Simulation summary

When Pd2AgCu3 (Fddd) is calculated with PBEsol, the E_form is -0.04 eV atom⁻¹.